Computed values

BiMg2O4 [Pmna] by r2SCAN -> crystallographic density Dx 5.99 g/cm^3, ΔE vs. competing phases 112 meV atom⁻¹, cohesive energy of the solid 4.50 eV atom⁻¹
Rb4Ca3F10 [I4/mmm, #139] by r2SCAN+U, at the ground state's structure -> estimated E_CBM − E_5d for Eu²⁺ -0.21 eV
Ta2Ru [I4/mmm, #139] by r2SCAN -> rigidity modulus 82 GPa, Young modulus 222 GPa
PtAu2 [P-3m1, #164], (0001) face by the study of adsorption in HSE06+D4 (starting from r2SCAN's structures) -> HSE06+D4 adsorption energy of hydrogen -0.01 eV, CO adsorption energy (HSE06+D4) -0.55 eV, E_ads(H) − E_ads(CO) (HSE06+D4) 0.54 eV
Mg5AgGa2 [I4/mcm, #140] by r2SCAN -> B0 53 GPa
CaPb2O3 [Pnma, #62], (101) face by r2SCAN -> surface formation energy 0.36 J m⁻²
Sc15PdGe32 [Cm, #8], dilute Pd dopant by r2SCAN (remark: with the Pd on Ge) -> dopant heat of solution ΔH_sol -0.31 eV, E_sol(dopant) at the solubility limit 0.89 eV, ΔV per solute atom -0.9 Å³, vacancy–solute binding energy Eb -0.19 eV
Mn2FeGe3 [Cmmm, #65], (001) face by r2SCAN -> E_vac − EF 4.94 eV
TlInS2-II [R-3m] by r2SCAN+rVV10 -> E_f -0.71 eV atom⁻¹
CaGe4O9 [C2, #5] by HSE06 -> magnetic moment per atom 0.00 μB/atom
AgBS2 [I-42d, #122], S-site As (As_S) by the study of a defect in HSE06 (with r2SCAN's lattice and size correction) -> EC − ED (HSE06) 2.76 eV, HSE06 defect acceptor level above the VBM 1.34 eV, deepest defect level from the nearest band edge (HSE06) 1.34 eV
La5Pb2Sb [Pbam], (100) surface by r2SCAN+rVV10 -> surface formation energy 0.96 J m⁻²
ThSc2Fe9 [R-3m, #166], (01-18) face by r2SCAN -> surface formation energy 1.99 J m⁻²
Fe3Co4 [I4/mmm, #139], (110) face by RPBE (remark: on (110), O next to Fe, H to Co and Fe) -> activation barrier Ea for dissociating gaseous H2O on the surface, calculated with the RPBE functional 0.59 eV, ΔE‡(H2O* dissociation, RPBE) 0.81 eV, RPBE energy of the H2O dissociation transition state relative to the gas-phase molecule and clean surface 0.59 eV
YAlC [P4/nmm, #129] by r2SCAN -> crystallographic density Dx 4.21 g/cm^3, ΔE vs. competing phases 85 meV atom⁻¹, cohesive energy of the solid 5.54 eV atom⁻¹, density of states at the Fermi level 0.22 per eV per atom
Ba2CuO4 [I4/mmm, #139] by r2SCAN -> average volume per atom 14.8 Å^3/atom